Calculated properties

According to rVV10, a neutral Se-on-Te antisite (site 7 of 7) in WV3SeTe7 (R3m) (36-atom cell, from the pure elements) has a formation enthalpy of -0.60 eV.
At the SevenNet-0 (machine-learned potential) level, a neutral Li interstitial in RbMnI3 (P-1) (30-atom cell, from the pure elements) shows a formation enthalpy of -1.29 eV.
According to DFT-HSE06, a neutral Ca vacancy (5-fold site) in Ca₄Pt₃ (R3̄m) (platinum-rich, 28 atoms/cell) (remark: doubtful: it includes the strain energy of another functional's geometry) has a formation enthalpy of 0.53 eV.
According to DFT-HSE06, neutral Si on the Ge site in SrRhGe₂Si (I4mm) (25-atom supercell, elemental reference states) (remark: doubtful: it includes the strain energy of another functional's geometry) has a formation enthalpy of 0.01 eV.
At the SevenNet-0 (machine-learned potential) level, a neutral Sc vacancy in cubic Laves phase ScIr₂ (iridium-rich, 24 atoms/cell) shows a formation enthalpy of 1.80 eV.
According to DFT-r2SCAN, a neutral N vacancy (next to 1 In, 3 Sc and 2 Y) in Y₂Sc₃In₃N₈ (Cmm2) (32-atom supercell, elemental reference states) has a formation enthalpy of 3.76 eV.
According to r2SCAN+D3(BJ), neutral Sc on the Sr site in Sr₂ScRuO₆ (R3̄) (30-atom supercell, elemental reference states) (remark: not the ground state; doubtful: it includes the strain energy of another functional's geometry) has a formation enthalpy of -0.34 eV.
According to PET-OMat-S+D3(BJ) (machine-learned potential), neutral Al on the As site (site 2 of 2) in Al₄PAs₃ (I4̄2m) (64-atom supercell, elemental reference states) has a formation enthalpy of 3.74 eV.
At the DFT-r2SCAN level, a neutral Zn-on-Te antisite (site 6 of 7) in HgZn6Te7 (P1) (28-atom cell, from the pure elements) shows a formation enthalpy of 3.71 eV.
According to PET-OMat-S (machine-learned potential), a neutral He interstitial defect in Si₅C (P2/m) (carbon-rich, 24 atoms/cell) has a formation enthalpy of 1.10 eV.
According to DFT (LDA), a neutral Zr vacancy (site 3 of 3) in Zr₃SeTe₅ (P3m1) (36-atom supercell, elemental reference states) (remark: doubtful: it includes the strain energy of another functional's geometry) has a formation enthalpy of 5.08 eV.
At the MS-B86bl level, neutral Hf on the As site (site 2 of 2) in Ca₃Sc₂HfAs₆ (C2/m) (36-atom supercell, elemental reference states) (remark: doubtful: it includes the strain energy of another functional's geometry) shows a formation enthalpy of 2.45 eV.